Simulation summary

- AlB2-type B2Mg, Mo at the Mg position, 1 out of 8: DFT-PBEsol electronic density of states near the Fermi level (within about 0.4 eV) 0.309 states/eV per atom
- tetragonal CuPd5Se8 [I-4m2]: DFT-PBEsol electronic density of states near the Fermi level (within about 0.4 eV) 0.494 states/eV per atom
- Au12Ge [Im-3]: r2SCAN+rVV10+SOC (remark: doubtful) electronic density of states near the Fermi level (within about 0.4 eV) 0.358 states/eV per atom
- tetragonal Ba2InSr [P4/mmm], Sn at the In position, 25% Sn substitution: r2SCAN+SOC electronic density of states near the Fermi level (within about 0.4 eV) 1.023 states/eV per atom
- cubic AgAuMgZr [F-43m], neutral Zr-site vacancy, supercell size: 32 atoms: rSCAN electronic density of states near the Fermi level (within about 0.4 eV) 0.537 states/eV per atom
- trigonal In3Pd2 [P-3m1], Ag at the Pd position, 1 out of 12: DFT-r2SCAN electronic density of states near the Fermi level (within about 0.4 eV) 0.255 states/eV per atom
- rhombohedral Ru4ScZr3 [R-3m], Nb at the Sc position, 1 out of 4: r2SCAN+rVV10 electronic density of states near the Fermi level (within about 0.4 eV) 0.272 states/eV per atom
- orthorhombic C4Cr2MoW [Pmm2], neutral Cr-site vacancy (site 1 of 2), supercell size: 32 atoms: DFT-PBEsol electronic density of states near the Fermi level (within about 0.4 eV) 0.365 states/eV per atom
- trigonal NbS7TeW3 [P3m1], P at the S position (site 4 of 7), 1 out of 21: r2SCAN+D3(BJ) electronic density of states near the Fermi level (within about 0.4 eV) 0.332 states/eV per atom
- trigonal C6Si4TaTi [P3m1], Ga at the Si position (site 1 of 4), 1 out of 16: r2SCAN+SOC electronic density of states near the Fermi level (within about 0.4 eV) 0.160 states/eV per atom
- Zr6MnPb2 [P-62m]: DFT (LDA) electronic density of states near the Fermi level (within about 0.4 eV) 1.003 states/eV per atom
- hexagonal AlCoCu [P-62m]: revTPSS electronic density of states near the Fermi level (within about 0.4 eV) 0.614 states/eV per atom, spin polarization near E_F -28.56 %, maximum site-projected spin moment 1.187 Bohr magnetons
- hexagonal Br3Ru [P63/mcm], neutral Br self-interstitial, supercell size: 24 atoms: DFT-r2SCAN electronic density of states near the Fermi level (within about 0.4 eV) 0.583 states/eV per atom
- Sc3IrGa5 [P31m], neutral Ir-on-Sc antisite, 27-atom cell: DFT-PBEsol electronic density of states near the Fermi level (within about 0.4 eV) 0.389 states/eV per atom
- Ti3HfCN3 [Amm2]: WC electronic density of states near the Fermi level (within about 0.4 eV) 0.369 states/eV per atom
- cubic Cr2Te4Zn [Fd-3m], neutral Zn-site vacancy, supercell size: 28 atoms: vdW-DF2 electronic density of states near the Fermi level (within about 0.4 eV) 0.309 states/eV per atom, spin polarization near E_F 44.88 %, M_tot per cell 22.75 Bohr magnetons, maximum site-projected spin moment 3.274 Bohr magnetons